{"formula": "BH₃(ads) → BH₂(ads) + H(ads) on the Ir(111) surface", "xc": "optB88-vdW//rev-vdW-DF2", "remark": "the same calculation in rev-vdW-DF2 missed its lab check; the saddle is mainly another motion than the bond's breaking; further bonds break past the saddle", "transition-state energy relative to the adsorbed reactant [eV]": 0.00, "energy of the activated complex relative to the reactant in the gas phase [eV]": -2.49}
{"formula": "N₂H₄* → 2 NH₂* on NH-precovered Rh(111) (4.0 NH/nm²)", "case": "simulation cell of 1.01 nm² in the surface plane", "xc": "optB88-vdW//rev-vdW-DF2", "remark": "the same calculation in rev-vdW-DF2 missed its lab check on clean surfaces' barriers", "transition-state energy relative to the adsorbed reactant [eV]": 0.43, "activation energy of the reverse reaction from the separately adsorbed products [eV]": 1.57, "transition-state destabilization relative to the clean surface, both energies referenced to the gas (positive = less stable) [eV]": 0.40}
{"formula": "reaction Mo((CH3)3CN)2(CH3NCH2)(N(CH3)2)* → Mo((CH3)3CN)2(N(CH3)2)* + CH3NCH2* on Mo(110)", "xc": "r2SCAN+rVV10//rev-vdW-DF2", "remark": "the same calculation in rev-vdW-DF2 missed its lab check; the barrier may be too low, as DFT didn't follow the whole path", "transition-state energy relative to the adsorbed reactant [eV]": 0.47}
{"formula": "the reaction BO* → B* + O* on Al-terminated Al3Ti(110)", "xc": "r2SCAN+rVV10//rev-vdW-DF2", "remark": "the same calculation in rev-vdW-DF2 missed its lab check", "transition-state energy relative to the adsorbed reactant [eV]": 1.40}